DFT results

EAM (force field) run on cubic Pt₃Au (Pm-3m, No. 221) (remark: without LO-TO splitting) finished: highest zone-center phonon frequency = 148 cm-1